Computed values

Crystal; Symmetry; Method; Result
Mn3Pt7(310) surface; C2/m; DFT-r2SCAN; work function 4.82 eV
SrBi2Se4; R-3m; r2SCAN+rVV10; lattice thermal conductivity in its best direction at 300 K by the Boltzmann equation in r2SCAN 2.85 W/(m K)
Hf2Hg; I4/mmm; DFT-r2SCAN; volume 21.5 Å³/atom
Mg8ZnN6; P63/mcm; AMSET without the carriers' screening of phonons (r2SCAN's bands fitted to HSE06's, with spin-orbit coupling); "mobility of electrons at 600 K by AMSET 72 cm²/(V s); peak power factor with electrons at 600 K by AMSET 2.7 μW/(cm K²); Seebeck coefficient with 10¹⁹ electrons per cm³ at 600 K by AMSET -173 μV/K; peak figure of merit with electrons at 600 K for an assumed lattice 0.14; mobility of electrons at 600 K by AMSET along the second-best axis 70 cm²/(V s); rate at which polar phonons scatter electrons in the pure crystal at 600 K 111.5 per ps"
LiCaNi2Ge2; P-3m1; DFT-r2SCAN; net magnetic moment 0.00 μB/atom
magnesium orthostannate; Cmc21; r2SCAN0; net magnetic moment 0.00 μB/atom
1T-ZrTe2; P-3m1; r2SCAN+D4; "shear modulus 18 GPa; Young's modulus 44 GPa"
CdGaSbS; R3m; DFT-HSE06; "calculated least direct gap 0.86 eV; density 5.11 g/cm³; energy above competing phases 13 meV/atom"
Hf4NiP; I422; DFT-r2SCAN; volume 17.7 Å³/atom
Ti4N(110) surface; Cmmm; DFT-r2SCAN; surface energy 2.19 J/m2
LaNi4Cu; P-6m2; DFT-r2SCAN; volume 14.2 Å³/atom
SrRh6Si4(11-21) surface; P-6m2; DFT-r2SCAN; surface energy 1.87 J/m2
Nd3Rh7Sb4(20-1) surface; C2/m; DFT-r2SCAN; surface energy 1.17 J/m2
ZnSnNb2O8; C2/c; DD-RSH-CAM with spin-orbit coupling; calculated excess of the least direct gap over the band gap by DD-RSH-CAM 0.08 eV
CaGaGe; P63/mmc; rev-vdW-DF2; net magnetic moment 0.00 μB/atom
La4Pt3Te; Cmcm; r2SCAN+rVV10; "shear modulus 26 GPa; Young's modulus 69 GPa"